Computed values

At the r2SCAN+rVV10 with HSE06 band edges level, LiZnN (110) with a ZnAl₂O₄ (110) overlayer shows a VBM of ZnAl₂O₄ relative to LiZnN of -3.50 eV and a CBM of ZnAl₂O₄ relative to LiZnN of 0.64 eV.
According to r2SCAN, Co with Ta in solid solution (700 K) has a grain-boundary segregation free energy ΔG_seg of -0.589 eV, a minimum segregation energy of -1.138 eV and a solute misfit volume of 6.799 Å^3.
According to r2SCAN+rVV10, MoSe₂ (0001) deposited on AlGaAs₂ (112) [zincblende (110)] has a separation work of 0.26 J m-2, a minimum interfacial distance of 3.52 Å and a potential step due to the interface dipole of 0.02 eV.
According to r2SCAN+rVV10, I41md NbAs(103) on R-3m KNdS2(10-14) has a minimum interfacial distance of 2.68 Å and a potential step due to the interface dipole of 1.58 eV.
At the r2SCAN+rVV10 level, RuSe₂ (100) deposited on Sr₃P₄ (100) shows a minimum interfacial distance of 2.30 Å.
According to r2SCAN with HSE06 band edges, TaRh3 on SiGe(001) (remark: this method failed its lab check) has a Schottky barrier Φn of 0.64 eV and a Schottky barrier Φp of 0.39 eV.
At the r2SCAN level, a TiNi/InGaAs₂ (110) Schottky contact shows a specific interface energy γi of 0.24 J m-2.
According to r2SCAN+rVV10, a phosphorene/PtSeTe heterobilayer has a binding energy between the layers of 18.18 meV/Å², an interlayer distance of 3.579 Å and an interface dipole barrier of 0.133 eV.
According to r2SCAN+rVV10 with HSE06 band edges, Ba₂CaWO₆ (101) with a Ba₅Ta₄O₁₅ (0001) overlayer has a VBM of Ba₅Ta₄O₁₅ relative to Ba₂CaWO₆ of -1.07 eV and a CBM of Ba₅Ta₄O₁₅ relative to Ba₂CaWO₆ of -0.96 eV.
At the r2SCAN+rVV10 level, Pm-3m TmIn3(100) on Ia-3 In2O3(100) (remark: this method failed a lab check: work of separation) shows a separation work of 2.76 J m-2.
At the r2SCAN+rVV10 with HSE06 band edges level, P21/c XeF4(10-2) on P21/c La2Si2O7(011) shows a VBM of XeF₄ relative to La₂Si₂O₇ of -1.69 eV and a CBM of XeF₄ relative to La₂Si₂O₇ of -3.99 eV.
At the r2SCAN+rVV10 with HSE06 band edges level, ThRh₃ (110)/PdS₂ (001) (remark: this method failed a lab check: a barrier's change between two metals on one substrate) shows a Schottky barrier Φn of 0.36 eV and a Schottky barrier Φp of 0.54 eV.
At the r2SCAN+rVV10 level, R-3m CdCN2(01-12) on P63/m LaBr3(10-11) shows a separation work of 0.35 J m-2, a minimum interfacial distance of 2.42 Å and a potential step due to the interface dipole of -0.82 eV.
At the r2SCAN+rVV10 level, YZn (100) deposited on Ta₄AlC₃ (0001) shows a separation work of 3.71 J m-2, a minimum interfacial distance of 2.53 Å and a work function difference (YZn minus Ta₄AlC₃) of -0.60 eV.
At the r2SCAN+rVV10 level, ZnTe (100) deposited on CuAlTe₂ (001), lattice match 3 shows a separation work of 1.72 J m-2, a minimum distance across the interface of 2.56 Å and an interface dipole barrier of 0.04 eV.
At the r2SCAN with HSE06 band edges level, a ScNiGa₂/In₂AsP (001) Schottky contact (remark: this method failed its lab check) shows a Schottky barrier Φn of 0.02 eV and a Schottky barrier Φp of 0.73 eV.
According to r2SCAN, a LaSi/InAlAs₂ (110) Schottky contact has a specific interface energy γi of -0.53 J m-2.
At the r2SCAN+rVV10 with HSE06 band edges level, P3121 BiPO4(0001) on I4/mmm XeF2(110) shows a VBM of BiPO₄ relative to XeF₂ of 0.90 eV.
According to r2SCAN+rVV10, TbHg (110) deposited on SrCaSi (001) (remark: this method failed a lab check: work of separation) has a separation work of 1.27 J m-2.
At the r2SCAN level, substitutional As on the Ge site at the GeO₂/Ge(001) interface (at a coverage of 1.55 × 10¹⁴ atoms cm⁻²) (remark: a nearly equal site gives another shift; includes band bending; an idealized interface; this method failed its lab check) shows an upward shift of the GeO₂ band edges relative to germanium caused by the dopant of -0.23 eV.
According to r2SCAN+rVV10 with HSE06 band edges, InP (110) with a KLaTe₂ (10-14) overlayer has a VBM of KLaTe₂ relative to InP of -0.14 eV and a CBM of KLaTe₂ relative to InP of 0.44 eV.
At the r2SCAN+rVV10 with dielectric-dependent hybrid r2SCAN band edges level, InGaP₂ (001) [zincblende (100)] with a CuBr (100) overlayer, lattice match 4 (remark: not checked against measurements) shows a VBM of CuBr relative to InGaP₂ of 0.06 eV and a CBM of CuBr relative to InGaP₂ of 0.83 eV.
According to r2SCAN+rVV10, SiGe (110) deposited on Gd₃NbO₇ (100) has a separation work of 1.52 J m-2, a minimum interfacial distance of 1.64 Å and a potential step due to the interface dipole of 3.32 eV.
At the HSE06 level, NiSi₀.₅Ge₀.₅(010) contact on Si₀.₅Ge₀.₅(001) with S at the Ge or Si site of the interface (at a coverage of 1.62 × 10¹⁴ atoms cm⁻²) (remark: a lone dopant may differ; an idealized interface; the same calculation in r2SCAN failed its lab check) shows an E_rel (Ge site, Si₀.₅Ge₀.₅ interior, main interface site = 0) of 1.54 eV, a relative energy ΔE at the substitutional Ge site in the third atomic layer of Si₀.₅Ge₀.₅ (main interface site taken as zero) of 0.82 eV, an energy difference ΔE for Si-site substitution in the first NiSi₀.₅Ge₀.₅ atomic layer, measured from the main interface site of -0.05 eV, a ΔE (substituting for Ge in NiSi₀.₅Ge₀.₅ atomic layer 2, relative to the main interface site) of 0.00 eV and an E_rel (Ge site, NiSi₀.₅Ge₀.₅ interior, main interface site = 0) of 0.64 eV.
According to r2SCAN+rVV10, TaC (100) deposited on Ba₃As₁₄ (001) (remark: this method failed a lab check: work of separation) has a separation work of 0.69 J m-2.
At the r2SCAN level, NbRu on amorphous HfO2 (remark: a learned potential made the glass) shows a vacuum work function of the electrode cleaved from the insulator of 3.895 eV and a work per unit area to separate the interface without relaxation of 2.703 J m-2.
At the HSE06+SOC level, Si0.28125Ge0.65625Sn0.0625/Si0.5625Ge0.4375 on Ge(001) shows a CBM of Si₀.₅₆₂₅Ge₀.₄₃₇₅ relative to Si₀.₂₈₁₂₅Ge₀.₆₅₆₂₅Sn₀.₀₆₂₅ of -0.371 eV, a VBM of Si₀.₂₈₁₂₅Ge₀.₆₅₆₂₅Sn₀.₀₆₂₅ relative to Si₀.₅₆₂₅Ge₀.₄₃₇₅ of 0.176 eV, a computed energy gap of Si₀.₂₈₁₂₅Ge₀.₆₅₆₂₅Sn₀.₀₆₂₅ of 0.835 eV and a computed energy gap of Si₀.₅₆₂₅Ge₀.₄₃₇₅ of 0.640 eV.
At the r2SCAN level, a crystalline V₃MoC₄ electrode on amorphous Al₂O₃, with 2 O/nm² at the interface (remark: a learned potential made the glass) shows a vacuum work function of the electrode cleaved from the insulator of 5.331 eV and a work per unit area to separate the interface without relaxation of 1.673 J m-2.
At the r2SCAN+rVV10 with HSE06 band edges level, AgAlS₂ (101) with a cubic CdSe (110) overlayer shows a VBM of CdSe relative to AgAlS₂ of 0.41 eV and a CBM of CdSe relative to AgAlS₂ of -1.39 eV.
At the r2SCAN level, a SiGe₃ channel with an amorphous Si₀.₆Pr₀.₄O₁.₈ dielectric (remark: a learned potential made the glass; this method failed its lab check) shows a density of the insulating layer of 4.162 g/cm3 and an ε∞ of the gate dielectric of 2.950.
According to r2SCAN with HSE06 band edges, a Sc₃In/AlP (001) Schottky contact (remark: this method failed its lab check) has a Schottky barrier Φn of 0.31 eV and a Schottky barrier Φp of 1.95 eV.
At the HSE06+SOC level, the interface of GaN with InAlN (In fraction 0.1875) on GaN(10−10) shows a CBM of In₀.₁₈₇₅Al₀.₈₁₂₅N relative to GaN of 0.216 eV, a computed energy gap of GaN of 3.222 eV and a computed energy gap of In₀.₁₈₇₅Al₀.₈₁₂₅N of 3.589 eV.